r²SCAN gives orthorhombic TaNbCo in Fmmm, #69 a modulus of rigidity (G) of 73 GPa and a Young's modulus of 197 GPa.